Simulation summary

a-HfO2 (6.7 OH/nm²), reaction O-H* + HfCl4 → O-HfCl3* + HCl at a full inhibitor layer of CF3C2H4SH (bound by CF3C2H4SH + OH* → C3H4SF3* + H2O; 3.3 per nm²), 1.19 nm² cell, gas at 10 Pa by transition-state theory on HSE06-D3(BJ)//r2SCAN+rVV10 (remark: not checked against measurements; one patch of a glass that a learned potential made; the separated products may be too high; with estimated vibrations) => EA (Arrhenius) for volatile product desorption at 250 °C 0.30 eV, base-10 logarithm of the product desorption rate constant in s⁻¹ at 250 °C 11.4
amorphous SiO2 with 4.1 OH per nm², reaction [C6H5O]* + MoCl5 → Cl* + [C6H5O]MoCl4 at a full inhibitor layer of phenol (bound by phenol + OH* → C6H5O* + H2O; 4.1 per nm²), less one molecule per cell,, 1.45 nm² cell, gas at 10 Pa by transition-state theory on HSE06-D3(BJ)//r2SCAN+rVV10 (remark: not checked against measurements; one patch of a glass that a learned potential made; the slab has a lower form; with estimated vibrations) => EA (Arrhenius) for volatile product desorption at 400 °C 1.03 eV, base-10 logarithm of the product desorption rate constant in s⁻¹ at 400 °C 11.9